MoWTaTi (Cmm2, no. 35) | PBEsol | bulk modulus 223 GPa
GaIn₂Cu₃Te₆ (Cm, no. 8) | PBEsol | bulk modulus 51 GPa
Ga₅RhSc (P4/mmm, no. 123) | HSE06 | bulk modulus 104 GPa
Al₂Co₃B₂ (Cmmm, no. 65) | PET-OMat-S (machine-learned potential) | bulk modulus 190 GPa
LiAuCa (Imm2, no. 44) | PET-OMAD-S (machine-learned potential) | bulk modulus 41 GPa
Mo₃SSe₅ (P3m1, no. 156) | rVV10 | bulk modulus 48 GPa
CdCu₂SiSe₂Te₂ (C2, no. 5) | PET-MAD-S 1.6 (machine-learned potential) | bulk modulus 57 GPa
SnNi₄Ag (F-43m, no. 216) | MACE-MPA-0 (machine-learned potential) | bulk modulus 134 GPa
Cs2K2ZnP2 (R-3m) | SOGGA | bulk modulus 15 GPa
Mg₂NaRbP₂ (P4mm, no. 99) | PBEsol | bulk modulus 25 GPa
Hf2NSe (P63/mmc) | PBEsol | bulk modulus 178 GPa
SrPd2GeP (I4mm) | PET-OMAD-S (machine-learned potential) | bulk modulus 97 GPa
Ga₄Au₃Ag₃Ca₂ (Imm2, no. 44) | PBEsol | bulk modulus 88 GPa
GaInTi₆N₂ (Fm-3m, no. 225) | PBEsol | bulk modulus 173 GPa
In2AsPSe6Te2 (P1) | PET-OMat-S (machine-learned potential) | bulk modulus 13 GPa
PbZrCaSrO₆ (R3, no. 146) | PBEsol | bulk modulus 133 GPa